DFT results

| Formula | Space group | System | Theory | Remark | Result |
|---|---|---|---|---|---|
| GaInO₄Zn | P2/m, #10 | F–Sn defect pair (Fᵢ–Sn_Ga), cation-ordered cell, M = 1 μB at charge +1, M = 0 μB at charge 0 | HISS | one vibration describes it poorly; from an extrapolated curve; such values missed their lab check | Huang–Rhys S of the final charge state +1 after a vertical transition at the geometry of charge state 0 60 |
| HfO₄Si | I4₁/amd, #141 | Sb incorporated on the Hf sublattice (Sb_Hf), spin magnetic moments of 1 and 0 μB in charge states -2 and -3, respectively | DD-r²SCAN | one charge is never the lowest (negative U); a lower electronic state was found; one vibration describes it poorly; such values missed their lab check | Huang–Rhys S of the final charge state -2 after a vertical transition at the geometry of charge state -3 87; effective phonon frequency ħΩ for charge state -2 in the -2/-3 configuration coordinate diagram 31 meV; Huang–Rhys S of the final charge state -3 after a vertical transition at the geometry of charge state -2 29; effective phonon frequency ħΩ for charge state -3 in the -2/-3 configuration coordinate diagram 50 meV; emission linewidth at 0 K for hole capture by the -3 charge state 0.47 eV |
| zinc-blende ZnSe | F-43m | P on Se's site, net spin 0 μB at charge +1 and 1 μB at charge 0 | HISS | one vibration describes it poorly; from an extrapolated curve; such values missed their lab check | Huang–Rhys S of the final charge state +1 after a vertical transition at the geometry of charge state 0 36 |
| zinc blende Si₀.₅Ge₀.₅ | - | vacancy–P defect pair (V_Ge–P_Ge), ordered alloy, total magnetic moment 1 μB for q = 0 and 0 μB for q = -1 | DD-r²SCAN | the same atoms are lower as another defect; it has rearranged away from the named sites; a lower electronic state was found; one vibration describes it poorly; from an extrapolated curve; such values missed their lab check | Huang–Rhys S of the final charge state 0 after a vertical transition at the geometry of charge state -1 24 |
| HfZrO4 | Pc | Ge on Hf's site, net spin 0 μB at charge 0 and 1 μB at charge -1 | HISS | one charge is never the lowest (negative U); one vibration describes it poorly; such values missed their lab check | Huang–Rhys S of the final charge state 0 after a vertical transition at the geometry of charge state -1 47; effective phonon frequency ħΩ for charge state 0 in the 0/-1 configuration coordinate diagram 42 meV; effective phonon frequency ħΩ for charge state -1 in the 0/-1 configuration coordinate diagram 29 meV |
| monoclinic Ga₂O₃ | - | H–vacancy defect pair (Hᵢ–V_Ga), 4-coordinate Ga site, mean Ga–O bond length 1.84 Å, spin-only moments 2 μB (charge +2) and 1 μB (charge +1) | DD-r²SCAN | the same atoms are lower as another defect; one vibration describes it poorly; such values missed their lab check | Huang–Rhys S of the final charge state +2 after a vertical transition at the geometry of charge state +1 62; effective phonon frequency ħΩ for charge state +2 in the +2/+1 configuration coordinate diagram 23 meV; Huang–Rhys S of the final charge state +1 after a vertical transition at the geometry of charge state +2 81; effective phonon frequency ħΩ for charge state +1 in the +2/+1 configuration coordinate diagram 31 meV; emission linewidth at 0 K for electron capture by the +2 charge state 0.51 eV |
| wurtzite ZnO | P63mc | As on Zn's site, net spin 1 μB at charge +2 and 0 μB at charge +1 | DD-r²SCAN | one charge is never the lowest (negative U); one vibration describes it poorly; such values missed their lab check | Huang–Rhys S of the final charge state +2 after a vertical transition at the geometry of charge state +1 31; effective phonon frequency ħΩ for charge state +2 in the +2/+1 configuration coordinate diagram 43 meV; Huang–Rhys S of the final charge state +1 after a vertical transition at the geometry of charge state +2 46; effective phonon frequency ħΩ for charge state +1 in the +2/+1 configuration coordinate diagram 30 meV |
| rhombohedral AlLaO₃ | R3̄c, #167 | interstitial H atom (Hᵢ), spin magnetic moments of 1 and 0 μB in charge states 0 and -1, respectively | DD-r²SCAN | one charge is never the lowest (negative U); one vibration describes it poorly; such values missed their lab check | Huang–Rhys S of the final charge state 0 after a vertical transition at the geometry of charge state -1 27; effective phonon frequency ħΩ for charge state 0 in the 0/-1 configuration coordinate diagram 48 meV; Huang–Rhys S of the final charge state -1 after a vertical transition at the geometry of charge state 0 42; effective phonon frequency ħΩ for charge state -1 in the 0/-1 configuration coordinate diagram 47 meV; emission linewidth at 0 K for hole capture by the -1 charge state 0.48 eV |